{"compound": "ScAl3", "space_group": "Pm-3m, cubic", "system": "freestanding 3.07-nm-thick (111)-oriented thin film, 13-atomic-layer slab, ordered O adsorption on the top side at a coverage of 3.5 × 10¹⁴ atoms/cm²", "method": "r2SCAN meta-GGA", "remark": "this method missed its lab check on elements' work functions", "average work function of the top and bottom surfaces [eV]": 4.30}
{"compound": "clean Ru(10-10) surface after uptake of 8.7 Br atoms/nm²", "system": "0.92 nm² supercell", "method": "r2SCAN+rVV10", "remark": "r2SCAN+rVV10's magnetism here may be an artefact; this method missed its lab check on level shifts", "work function (WF) [eV]": 4.54, "Φ(modified) − Φ(unmodified) [eV]": -0.32}
{"compound": "Ti", "space_group": "P63/mmc, hexagonal", "system": "suspended 0.87 nm diameter [2-1-10]-oriented nanowire, 10 atoms in one repeat length", "method": "r2SCAN meta-GGA", "remark": "this method missed its lab check on elements' work functions; magnetic here, unlike the bulk, perhaps spuriously", "WF [eV]": 3.72}
{"compound": "adlayer of dmap on Al/Cu-terminated θ-CuAl2(101)", "system": "1.88 nm² cell, dmap: 1-dimethylamino-2-propoxide", "method": "rev-vdW-DF2", "Φ at 0.5 adsorbates per nm² [eV]": 3.68, "average net Bader charge on each adsorbate at 0.5 nm^-2 [e]": -0.98, "Φ at 1.1 adsorbates per nm² [eV]": 2.98, "average net Bader charge on each adsorbate at 1.1 nm^-2 [e]": -1.03, "Φ at 1.6 adsorbates per nm² [eV]": 2.48, "average net Bader charge on each adsorbate at 1.6 nm^-2 [e]": -1.05}
{"compound": "NbSi2", "space_group": "P6222, hexagonal", "system": "freestanding 2.2-nm-thick (0001)-oriented thin film, number of atomic layers N = 10", "method": "RPBE on rescaled r2SCAN geometries", "remark": "this method missed its lab check on elements' work functions", "WF [eV]": 3.93}
{"compound": "Mo3Si", "space_group": "Pm-3n, cubic", "system": "suspended 0.87 nm diameter [110]-oriented nanowire, 28-atom Mo21Si7 repeat unit", "method": "PBEsol on rescaled r2SCAN geometries", "remark": "this method missed its lab check on elements' work functions", "WF [eV]": 3.85}
{"compound": "initially clean ZrN(100) after adsorption of 2.4 S atoms per nm²", "system": "0.84 nm² supercell", "method": "rev-vdW-DF2//r2SCAN+rVV10", "work function (WF) [eV]": 4.95, "Φ(modified) − Φ(unmodified) [eV]": 2.23}
{"compound": "TaN", "space_group": "P-6m2", "system": "free-standing 2.94 nm thick (11-20) film, 20 atomic layers", "method": "PBEsol on rescaled r2SCAN geometries", "remark": "this method missed its lab check on elements' work functions", "WF [eV]": 4.43}
{"compound": "Ta2N", "space_group": "P-3m1, trigonal", "system": "suspended 0.44 nm diameter [10-10]-oriented nanowire, 6-atom Ta4N2 repeat unit", "method": "r2SCAN meta-GGA", "remark": "this method missed its lab check on elements' work functions; magnetic here, unlike the bulk, perhaps spuriously; counted from a Fermi level inside its gap", "WF [eV]": 3.23}
{"compound": "AlCu3", "space_group": "Pmmn, orthorhombic", "system": "suspended 0.6 nm diameter [010]-oriented nanowire, a shorter than b, 12 atoms per repeat, as Al3Cu9", "method": "PBEsol on rescaled r2SCAN geometries", "remark": "this method missed its lab check on elements' work functions; partly reconstructed from the ideal cut", "WF [eV]": 4.34}
{"compound": "O-precovered W(110) (θ_O = 0.5 ML, 2×1, threefold hollows) after Cl adsorption to a coverage of 14.2 nm⁻²", "system": "1.13 nm² supercell", "method": "r2SCAN+rVV10", "remark": "a rebuilt layer, which a real surface needn't reach; this method missed its lab check on level shifts", "work function (WF) [eV]": 5.75, "Φ(modified) − Φ(unmodified) [eV]": 0.63}
{"compound": "clean Ta(110) surface after uptake of 13.0 Cl atoms/nm²", "system": "0.92 nm² supercell", "method": "RPBE//r2SCAN+rVV10", "remark": "r2SCAN+rVV10 missed its lab check on level shifts", "work function (WF) [eV]": 3.67, "Φ(modified) − Φ(unmodified) [eV]": -0.96}